{"compound": "Cu2 Ge1 S2 Te1", "space_group": "Imm2", "method": "Meep, on r2SCAN with the gap of HSE06", "extinction ratio of the wire grid at 365 nm [dB]": 16.6, "wire-grid polarizer transmittance at 365 nm [%]": 73}
{"compound": "Fe9 O10", "space_group": "P-1", "system": "gap: HSE06, wavelength: 589, thickness: 500", "method": "r2SCAN+U with independent particles and HSE06's gap, where absorption reaches 1 per μm", "remark": "by direct transitions alone, 0.11 eV above the indirect gap", "threshold energy hν for an absorption coefficient of 1 per micron [eV]": 1.80}
{"compound": "O2 Se1 Y2", "space_group": "I4/mmm", "method": "r2SCAN+rVV10", "ρ [g/cm^3]": 5.51, "E_compound − E_competing phases [meV atom⁻¹]": 45, "cohesive energy [eV/atom]": 6.84}
{"compound": "Nb5 W3", "space_group": "P4/mmm", "method": "r2SCAN, for the best-conducting or the mean polarisation", "remark": "above a zero of ε1 at 3.74 eV that is too damped to count", "lowest plasmon energy for the most conductive or the average polarisation [eV]": 14.17}